DFT results

When double perovskite NbYbSr₂O₆ is calculated with PBE0, the spin moment of Yb is 0.98 μB.
We ran r²SCAN0 on YbPO4 (I41/amd) and found that its spin moment of Yb is 1.00 μB.